DFT results

LAK predicts that Ta substituting for W (site 1 of 2) in WSiC2 (space group P3m1) (1 in 8) has a density of electronic states g(E) within roughly 0.4 eV on either side of the Fermi level of 0.300 states/eV per atom. AM05 predicts that TaCu (space group R-3m) has a density of electronic states g(E) within roughly 0.4 eV on either side of the Fermi level of 0.746 states/eV per atom. GGA-PBEsol gives TaNbCo4 (space group F-43m) a density of electronic states g(E) within roughly 0.4 eV on either side of the Fermi level of 1.454 states/eV per atom and a DOS spin polarization near EF of -5.23 %. rSCAN gives YInAsBr3 (space group Pmmm) a density of electronic states g(E) within roughly 0.4 eV on either side of the Fermi level of 0.366 states/eV per atom. PBEsol+D3(BJ) predicts that Sr2AlGaGe2 (space group Pmm2) has a density of electronic states g(E) within roughly 0.4 eV on either side of the Fermi level of 0.417 states/eV per atom. GGA-PBE predicts that Cu on the Co site (Cu(Co)) in RuCoPtNi (space group P4mm) (25% Cu doping) (remark: doubtful) has a density of electronic states g(E) within roughly 0.4 eV on either side of the Fermi level of 1.338 states/eV per atom, a total magnetic moment per cell of 2.742 μ_B and a largest local magnetic moment (spin contribution) of 1.103 μ_B. LDA predicts that neutral N at an interstitial site (N(i)) in OsRu3B8 (space group Amm2) (36-atom supercell) has a density of electronic states g(E) within roughly 0.4 eV on either side of the Fermi level of 0.211 states/eV per atom. r²SCAN gives a neutral Nb vacancy (Vac(Nb)) (site 2 of 4) in Ta3Nb4VN8 (space group Cm) (32-atom supercell) a density of electronic states g(E) within roughly 0.4 eV on either side of the Fermi level of 0.207 states/eV per atom. LDA gives a neutral Ge-on-Si antisite in Li2CdSiGe2 (space group R3m) (24-atom cell) a density of electronic states g(E) within roughly 0.4 eV on either side of the Fermi level of 0.220 states/eV per atom. GGA-PBE gives a neutral Al vacancy (V(Al)) (site 6 of 6) in Ta2WMoAl12 (space group Pmmm) (32-atom supercell) (remark: doubtful) a density of electronic states g(E) within roughly 0.4 eV on either side of the Fermi level of 0.256 states/eV per atom. GGA-PBEsol gives Sc on the Ti site (Sc(Ti)) in TiVFe2 (space group P4/mmm) (25% Sc doping, +1% biaxial strain in the (001) plane) (remark: doubtful) a density of electronic states g(E) within roughly 0.4 eV on either side of the Fermi level of 0.851 states/eV per atom and a DOS spin polarization near EF of 31.53 %. BLYP predicts that MgInAl10 (space group C2/m) has a density of electronic states g(E) within roughly 0.4 eV on either side of the Fermi level of 0.389 states/eV per atom.